Calculated properties

Task: estimate the RPBE result for Σ3 (111)[1-10] symmetric tilt grain-boundary diffusion of the substitutional P–vacancy pair, vacancy on Al sites, in CsCl-type IrAl (remark: not checked against measurements).
Answer: defect formation energy at the boundary minus that of the same defect in bulk IrAl -0.47 eV